Simulation summary

compound & system & functional & remark & result \\
\hline
the reaction Ru(acac)3* → Ru(acac)2* + acac* on Ru(10-11) & acac: acetylacetonate & rev-vdW-DF2 & this method puts whole depositions too far uphill; close to its periodic image, so may depend on the cell's size & reaction energy with each species adsorbed separately -0.85 eV \\
clean Mo(110) & reaction [O]* + MoO2Cl2 → Cl* + [O]MoO2Cl* at a full inhibitor layer of CF3COOH (bound by CF3COOH → C2OF3* + O* + ½ H2; 3.9 per nm²), 1.54 nm² of surface per supercell & optB88-vdW//r2SCAN+rVV10 & not checked against measurements & reaction energy to the adsorbed products, relative to the separated reactants -0.50 eV; reaction energy between isolated reactants and isolated products 3.49 eV \\